Calculated properties

Crystal	Space group	System	measured	Functional	Result
tetragonal Fe5Co3	I4/mmm, No. 139	-	-	HSE	near-Fermi-level density of states (DOS, window half-width ≈ 0.2 eV) 0.294 states/eV per atom; electron spin polarization in an energy window around EF -25.24 %; largest on-site spin moment 3.249 μ_B
tetragonal Rb2TlCl5	I4mm, No. 107	-	-	HSE	formation energy per atom -1.42 eV per atom
In4SbSe3	I4/mmm	-1% biaxial strain in the (001) plane	-	GGA-PBEsol	cell volume per atom 24.8 Å3/atom
tetragonal Pb4As2O	I4mm, No. 107	-	-	GAM	lowest Γ-point phonon frequency excluding acoustic modes (imaginary reported as negative) -53.88 cm-1
orthorhombic MoS3	Imma, No. 74	-	-	PET-OMAD-S (machine-learned potential)	cell volume per atom 18.5 Å3/atom
L12 Cu3Al	Pm-3m	-	-	r²SCAN	calculated energy gap 0.00 eV
rhombohedral Sn5S2Se2Te	R3m, No. 160	-	-	r²SCAN	cell volume per atom 27.6 Å3/atom
trigonal PdNi6Ag3Sn2	P-3m1, No. 164	-	-	vdW-DF	near-Fermi-level density of states (DOS, window half-width ≈ 0.4 eV) 0.793 states/eV per atom
tetragonal Cd3NbAu4	P4/mmm, No. 123	on the lattice of Mg3NbAu4	-	GGA-PBEsol	incompressibility 162 GPa
tetragonal CdSn2Se3	I4/mmm, No. 139	-	-	HSE	calculated energy gap 0.00 eV
orthorhombic InGaS3	Cmc21, No. 36	-0.5% uniaxial strain along [001]	-	PET-OMAD-S+D3(BJ) (machine-learned potential)	cell volume per atom 21.0 Å3/atom
trigonal Fe2In3	P-3m1, No. 164	+1% biaxial strain in the (0001) plane	-	HSE	net magnetization 1.03 μ_B/atom
rhombohedral RbPtF6	R-3m, No. 166	-	-	SCAN	near-Fermi-level density of states (DOS, window half-width ≈ 0.2 eV) 1.353 states/eV per atom
rhombohedral V2AlC	R-3m, No. 166	-	-	r²SCAN	near-Fermi-level density of states (DOS, window half-width ≈ 0.2 eV) 0.872 states/eV per atom; Fermi-surface average of vF 2.464 10⁵ m/s; E − E(P63/mmc) 99.33 meV atom⁻¹
cubic MgNi2Al	Fm-3m, No. 225	-	-	RPA@r²SCAN	formation energy per atom -0.39 eV per atom
TiSeHBr	R3m	-	-	r²SCAN+D3(BJ)	incompressibility 46 GPa
Mg4Te2I3Br	Cm	-	-	rVV10	direction-averaged hole mass mh (harmonic mean) 0.497 m0; shear modulus (VRH average) 13.09 GPa; Hill Young's modulus EH 33.31 GPa; isotropic Poisson ratio (VRH) 0.272
PbCO3	Pmmn	-	-	r²SCAN+rVV10	median optical excitation energy 7.583 eV
rhombohedral ReMoS2Se2	R3m, No. 160	-	-	LDA	near-Fermi-level density of states (DOS, window half-width ≈ 0.2 eV) 0.659 states/eV per atom
orthorhombic CaLaGaSn	Amm2, No. 38	-	-	GGA-PBEsol	incompressibility 52 GPa
tetragonal Y2Cu2S5	P42/m, No. 84	-	-	HSEsol	near-Fermi-level density of states (DOS, window half-width ≈ 0.4 eV) 0.236 states/eV per atom
HfTi3N2	Imma	on the lattice of Ti3VN2	-	GGA-PBEsol	⟨dNN⟩ 2.001 Å; ⟨dNN⟩ (Hf site, 3-fold coordination) 2.057 Å
tetragonal CdSn3O4	I4mm, No. 107	at 8 GPa	-	r²SCAN+D3(BJ)	cell volume per atom 14.6 Å3/atom
tetragonal ZrCd2Sb	I-4m2, No. 119	-	-	HSE	calculated energy gap 0.00 eV
tetragonal ZrTa2Fe3	P4/mmm, No. 123	-	-	PET-OMat-S (machine-learned potential)	C44 51.40 GPa; isotropic Poisson ratio (VRH) 0.353; polycrystalline longitudinal elastic wave velocity vl 4.802 km s⁻¹; aggregate shear-wave velocity VS 2.291 km s⁻¹; elastic Debye temperature θD 311.7 K
tetragonal La2Ir4GeSi3	P-4m2, No. 115	-3.6% biaxial strain in the (001) plane	-	r²SCAN	lattice strain perpendicular to the (001) planes 3.894 %
triclinic Au2AlGaSSe3	P1, No. 1	-	-	PET-MAD-S 1.6 (machine-learned potential)	formation energy per atom -0.57 eV per atom
rhombohedral MgLa2SiO6	R-3, No. 148	-3.6% biaxial strain in the (0001) plane, other dimensions held	-	HSE	calculated lowest direct band-gap energy E_dir 5.243 eV; strain energy 44.09 meV atom⁻¹; mean in-plane stress (negative in compression) -18.85 GPa
higher manganese silicide Mn4Si7	-	+1.6% uniaxial strain along [001], other dimensions held	unstrained Mn4Si7 (P-4c2): band gap = 0.6 eV (from intrinsic conduction above 500 C, compositions MnSi1.73 to MnSi1.75)	LAK	calculated energy gap 1.01 eV
tetragonal Be4ZnTe5	I-4m2, No. 119	-	-	PET-OMat-S+D3(BJ) (machine-learned potential)	cell volume per atom 23.0 Å3/atom
orthorhombic Ga2CrTeO8	Cmmm, No. 65	+2.4% biaxial strain in the (001) plane, other dimensions held	-	r²SCAN	largest on-site spin moment 2.164 μ_B; mean in-plane stress (negative in compression) 9.872 GPa
Sc3Rh2Pt	P4/mmm	-3% biaxial strain in the (001) plane	-	LDA (VWN)	calculated energy gap 0.00 eV